Computed values

Q: What does r²SCAN give for Zr6CrSi2 in P-62m?
A: The mean Bader charge on zirconium atoms is 0.97 e, the mean Bader charge on chromium atoms is -1.79 e and the mean Bader charge on silicon atoms is -2.00 e.

Q: What does r²SCAN give for Ti12SnSb3 in Pmmm?
A: The Ti 3d electron count per atom (filled states) is 3.0, the centre of gravity of the occupied Ti 3d states with respect to the Fermi energy is -1.32 eV, the Sn 5s electron count per atom (filled states) is 1.3, the centre of gravity of the occupied Sn 5s states with respect to the Fermi energy is -8.42 eV, the Sn 5p electron count per atom (filled states) is 3.4 and the centre of gravity of the occupied Sn 5p states with respect to the Fermi energy is -3.06 eV.

Q: What does r²SCAN give for HfZr2 in P-62m?
A: The electronic density of states N(EF) with SO coupling is 0.73 per eV per atom and the E_coh with spin-orbit coupling is 5.72 eV per atom.

Task: estimate the r²SCAN result for CaPtZn2Si in Imm2.
Answer: Re(ε) at 633 nm -11 and imaginary part of the dielectric function at 633 nm 12

Task: estimate the r2SCAN+SOC result for C11H11ClN2O2S in P-1.
Answer: hole-band spin splitting 0.00 meV, valence-band linear Rashba/Dresselhaus spin-splitting coefficient 0.00 eV Å, conduction-band spin splitting Δc 0.00 meV and conduction-band spin-splitting coefficient α 0.00 eV Å

Task: estimate the r2SCAN+rVV10 shifted to the HSE06 gap result for Sr5P3F in P63/mcm.
Answer: long-wavelength limit of the optical refractive index n∞ 2.65, electronic part of the relative permittivity (εel) 7.02, refractive index n (λ = 589 nm) 3.05, zero-frequency electronic birefringence Δn(0) 0.045, double refraction for 589 nm light 0.018 and energy at which direct absorption first reaches 1 per micrometre 1.66 eV

Task: estimate the r²SCAN result for CaSn(PO4)2 in C2/c.
Answer: average QTAIM atomic volume of Ca 12.5 Å3, average QTAIM atomic volume of Sn 9.5 Å3, average QTAIM atomic volume of P 2.8 Å3 and average QTAIM atomic volume of O 15.3 Å3

Task: estimate the r²SCAN result for Ti4CrIn3 in P4/mmm.
Answer: log-log slope of magnetic moment versus volume 3.52 and bulk modulus B 109 GPa

Q: What does r²SCAN give for Mg2TiFeRh4 in P4/mmm?
A: The main component Vzz of the EFG tensor at Ti is -0.04 ×10²¹ V/m², the EFG asymmetry parameter η at the Ti site is 0.00, the magnitude of e²qQ/h at the Ti site is 0.260 MHz, the Ti NQR frequency ν_NQR (highest line) is 0.056 MHz, the main component Vzz of the EFG tensor at Fe is 0.28 ×10²¹ V/m² and the EFG asymmetry parameter η at the Fe site is 0.00.

Q: What does r²SCAN give for WMn3Pd12 in P4/mmm?
A: The density of states at the Fermi level is 0.53 per eV per atom.

Q: What does HSE06 give for Li3AuO3 in P4_2/mnm?
A: The computed band-gap energy is 3.6 eV.

Q: What does r²SCAN give for HfZr3In2C2 in P3m1?
A: The Im ε_inter at ħω = 3 eV is 12 and the Im ε_inter at ħω = 5 eV is 9.4.

Q: What does r²SCAN give for Y8Si3SeS4 in R-3m?
A: The Y 4d electron count per atom (filled states) is 2.0, the Si 3p electron count per atom (filled states) is 3.2, the centre of gravity of the occupied Si 3p states with respect to the Fermi energy is -1.83 eV, the Se 4p electron count per atom (filled states) is 4.6, the centre of gravity of the occupied Se 4p states with respect to the Fermi energy is -4.70 eV and the S 3p electron count per atom (filled states) is 4.7.

Task: estimate the r2SCAN+rVV10 result for NdSm3S6 in P2_1/m.
Answer: electron effective mass 0.77 m₀

Q: What does r2SCAN+rVV10 give for Rb2TbBiSe4 in P2/m?
A: The electron effective mass is 0.37 m₀.

Q: What does r²SCAN give for LiBaMg2AlSi3O10F2 in P1?
A: The effective electron mass at 10° to the b* axis is 0.51 m₀, the electron effective mass at 4° from the a axis is 0.52 m₀ and the out-of-plane (⊥ ab) electron effective mass m* is 0.67 m₀.

Q: What does r2SCAN+rVV10 give for TlAg2RuCl6 in R-3?
A: The magnitude of e²qQ/h at the Ru site is 197 MHz, the Ru NQR frequency ν_NQR (highest line) is 58.9 MHz, the main component Vzz of the EFG tensor at Cl is 12.3 ×10²¹ V/m², the EFG asymmetry parameter η at the Cl site is 0.12, the magnitude of e²qQ/h at the Cl site is 24.3 MHz and the Cl NQR frequency ν_NQR (highest line) is 12.2 MHz.

Q: What does r²SCAN give for BaZn2Sn2 in P4/nmm?
A: The Im ε_inter at ħω = 0.5 eV is 45, the Im ε_inter at ħω = 0.75 eV is 19, the Im ε_inter at ħω = 1 eV is 10, the Im ε_inter at ħω = 1.25 eV is 8.6, the Im ε_inter at ħω = 1.5 eV is 16 and the Im ε_inter at ħω = 2 eV is 23.

Q: What does r2SCAN shifted to the HSE06 gap give for TlPaOS2 in P4/mmm?
A: The computed absorption edge offset above Eg is 0.04 eV, the energy at which direct absorption first reaches 10 per micrometre is 2.46 eV, the direct absorption coefficient at 589 nm is 0.00 per μm and the ideal solar cell efficiency for a 0.5 μm thick absorber with direct absorption only is 15.1 %.

Task: estimate the r²SCAN result for TbAg2O4 in C2/c.
Answer: total magnetic moment μ_tot excluding 4f electrons 0.00 μB per formula unit

Task: estimate the r²SCAN result for sulvanite (Cu3VS4).
Answer: elastic constant C11 101 GPa, elastic constant C12 19.8 GPa and elastic constant C44 21.7 GPa

Task: estimate the r²SCAN result for Co5Si in C2/m.
Answer: elastic constant C46 2.4 GPa

Q: What does r2SCAN+rVV10 give for Sn6SeS5 in C2/m?
A: The main component Vzz of the EFG tensor at Se is -1.18 ×10²¹ V/m² and the EFG asymmetry parameter η at the Se site is 0.69.

Q: What does r2SCAN+rVV10 give for Cs2NiCrSe4 in C2/c?
A: The main component Vzz of the EFG tensor at Cs is 5.75 ×10²¹ V/m², the EFG asymmetry parameter η at the Cs site is 0.57, the magnitude of e²qQ/h at the Cs site is 0.477 MHz, the Cs NQR frequency ν_NQR (highest line) is 0.099 MHz, the main component Vzz of the EFG tensor at Ni is -9.63 ×10²¹ V/m² and the EFG asymmetry parameter η at the Ni site is 0.03.